Computed values

At the MACE-MPA-0 (machine-learned potential) level, Zn7S6Se (#44) (-1.5% biaxial strain in the (001) plane) shows an E(ε) − E(0) of 2.270 meV per atom and an average in-plane normal stress (+ tensile, − compressive) of -1.188 GPa. At the PET-OMat-S (machine-learned potential) level, MnVO4 (#31) (+4.5% shear strain between [100] and [001]) shows an E(ε) − E(0) of 4.040 meV per atom and a shearing stress of 2.584 GPa. According to PBEsol, cubic LaAlO3 (#221) (+1% uniaxial strain along [110]) has an E(ε) − E(0) of 1.088 meV per atom and a uniaxial stress (+ tensile, − compressive) of 3.458 GPa. At the PBEsol level, CaMg2Bi2 (#164) (-0.5% uniaxial strain along [1-100]) shows an E(ε) − E(0) of 0.175 meV per atom and a uniaxial stress (+ tensile, − compressive) of -0.294 GPa. According to Tersoff (force field), Ge5Si7 (#8) (-0.5% biaxial strain in the (001) plane) has an E(ε) − E(0) of 0.553 meV per atom and an average in-plane normal stress (+ tensile, − compressive) of -0.823 GPa. According to SevenNet-l3i5 (machine-learned potential), Mg2Ni3Ga (#166) (+4.5% uniaxial strain along [1-100], other dimensions held) has an E(ε) − E(0) of 14.01 meV per atom and a uniaxial stress (+ tensile, − compressive) of 6.889 GPa. According to Stillinger-Weber (force field), CdHgSSe (#156) (+0.75% uniaxial strain along [11-20]) has an E(ε) − E(0) of 0.348 meV per atom and a uniaxial stress (+ tensile, − compressive) of 0.563 GPa. At the PET-OMAD-S (machine-learned potential) level, Cu2NiSn (#38) (+1.5% uniaxial strain along [100]) shows an E(ε) − E(0) of 1.349 meV per atom and a uniaxial stress (+ tensile, − compressive) of 2.063 GPa. At the CHGNet 0.3.0 (machine-learned potential) level, ordered Ge0.5Si0.5O2 (#109) (+1% biaxial strain in the (001) plane, other dimensions held) shows an E(ε) − E(0) of 2.467 meV per atom and an average in-plane normal stress (+ tensile, − compressive) of 4.303 GPa. At the PBE level, a 2D form of MnFeBr4 (+4% uniaxial strain in its plane, at right angles to a shortest lattice vector, other dimensions held) (remark: doubtful: it includes the strain energy of another functional's geometry) shows an E(ε) − E(0) of -4.847 meV per atom. According to SCAN, YScInN3 (#107) (-3% biaxial strain in the (100) plane) has an E(ε) − E(0) of 33.30 meV per atom and an average in-plane normal stress (+ tensile, − compressive) of -13.41 GPa. According to PET-MAD-S 1.6 (machine-learned potential), a 2D form of PbHgSe2 (-1.5% biaxial strain in its plane) has an E(ε) − E(0) of 3.511 meV per atom and an average in-plane stress (tensile positive) of -0.944 N/m. According to PET-OMat-S (machine-learned potential), D022 NbPd3 (#139) (-2.4% biaxial strain in the (100) plane) has an E(ε) − E(0) of 13.42 meV per atom and an average in-plane normal stress (+ tensile, − compressive) of -5.993 GPa. At the PET-OMAD-S (machine-learned potential) level, KLaTi2O6 (P4/mmm) (+2% biaxial strain in the (001) plane, other dimensions held) shows an E(ε) − E(0) of 8.536 meV per atom and an average in-plane normal stress (+ tensile, − compressive) of 6.851 GPa. At the PBEsol level, Sr3CoIrO6 (#167) (+4.5% biaxial strain in the (0001) plane) (remark: doubtful) shows an E(ε) − E(0) of 36.89 meV per atom. According to MACE-MPA-0 (machine-learned potential), Li7TaO6 (#146) (-1% uniaxial strain along [0001]) has an E(ε) − E(0) of 0.417 meV per atom and a uniaxial stress (+ tensile, − compressive) of -1.387 GPa. According to PBEsol, Cd2Hg3Se2Te3 (#44) (+3% biaxial strain in the (001) plane, other dimensions held) has an E(ε) − E(0) of 15.67 meV per atom and an average in-plane normal stress (+ tensile, − compressive) of 2.523 GPa. At the rigid-ion Morse (force field) level, ordered Sn0.5Ge0.5O2 (#14) (+1.6% biaxial strain in the (001) plane, other dimensions held) shows an E(ε) − E(0) of 9.666 meV per atom and an average in-plane normal stress (+ tensile, − compressive) of 9.294 GPa. According to PET-OMat-S (machine-learned potential), YAlO3 (#167) (-1.5% biaxial strain in the (0001) plane) has an E(ε) − E(0) of 7.063 meV per atom and an average in-plane normal stress (+ tensile, − compressive) of -7.434 GPa. According to PET-MAD-S 1.6+D3(BJ) (machine-learned potential), Hf2ZrS3Se3 (#156) (+1.5% biaxial strain in the (0001) plane) has an E(ε) − E(0) of 4.652 meV per atom and an average in-plane normal stress (+ tensile, − compressive) of 2.041 GPa. According to PET-MAD-S 1.6 (machine-learned potential), Mg2Pb3S4Se (#44) (+3% biaxial strain in the (001) plane) has an E(ε) − E(0) of 13.03 meV per atom and an average in-plane normal stress (+ tensile, − compressive) of 2.838 GPa. At the PET-OMat-S (machine-learned potential) level, CuZrWO6 (#102) (+2% biaxial strain in the (110) plane) shows an E(ε) − E(0) of 6.143 meV per atom and an average in-plane normal stress (+ tensile, − compressive) of 4.485 GPa. At the LDA level, C3Si2 (#160) (-3% biaxial strain in the (11-20) plane) shows an E(ε) − E(0) of 33.28 meV per atom and an average in-plane normal stress (+ tensile, − compressive) of -19.70 GPa. At the PET-OMat-S+D3(BJ) (machine-learned potential) level, rock-salt YN (+1.6% uniaxial strain along [110]) shows an E(ε) − E(0) of 3.239 meV per atom and a uniaxial stress (+ tensile, − compressive) of 4.526 GPa. At the PBE+D3(BJ) level, MoSSe (#164) (-3% biaxial strain in the (0001) plane) shows an E(ε) − E(0) of 28.20 meV per atom and an average in-plane normal stress (+ tensile, − compressive) of -8.386 GPa. According to PBEsol, In2GaAlO6 (#187) (+0.75% uniaxial strain along [0001]) has an E(ε) − E(0) of 0.362 meV per atom and a uniaxial stress (+ tensile, − compressive) of 1.575 GPa. According to WC, wurtzite LiF (P63mc) (+2% biaxial strain in the (0001) plane, other dimensions held) has an E(ε) − E(0) of 2.860 meV per atom and an average in-plane normal stress (+ tensile, − compressive) of 2.301 GPa. At the PBE level, ordered Ge0.5Si2.5N4 (#166) (+1.6% biaxial strain in the (0001) plane) shows an E(ε) − E(0) of 9.651 meV per atom and an average in-plane normal stress (+ tensile, − compressive) of 10.97 GPa. At the LDA level, Sb2Te3 (#166) (-3% biaxial strain in the (0001) plane) shows an E(ε) − E(0) of 13.96 meV per atom and an average in-plane normal stress (+ tensile, − compressive) of -2.418 GPa. At the PET-MAD-S 1.6+D3(BJ) (machine-learned potential) level, LiOH (#129) (-1.6% uniaxial strain along [110]) shows an E(ε) − E(0) of 0.561 meV per atom and a uniaxial stress (+ tensile, − compressive) of -1.333 GPa. At the PET-OMAD-S+D3(BJ) (machine-learned potential) level, InTe (#194) (-3.6% biaxial strain in the (0001) plane, other dimensions held) shows an E(ε) − E(0) of 20.46 meV per atom and an average in-plane normal stress (+ tensile, − compressive) of -3.031 GPa. According to AM05, ThCoGa4 (#63) (-4.5% uniaxial strain along [001]) has an E(ε) − E(0) of 14.10 meV per atom and a uniaxial stress (+ tensile, − compressive) of -5.978 GPa.